DFT results

* Ti$_4$Mn$_4$Co$_4$Sn$_3$Ge in P$\bar{4}$3m: r2SCAN+rVV10 energy of mixing from TiMnCoGe and TiMnCoSn in the F-43m structure 13.53 meV/atom
* Ti2Mn2Co2SnGe in P-4m2: optB88-vdW (remark: doubtful: it includes the strain energy of another functional's geometry) energy of mixing from TiMnCoGe and TiMnCoSn in the F-43m structure 18.29 meV/atom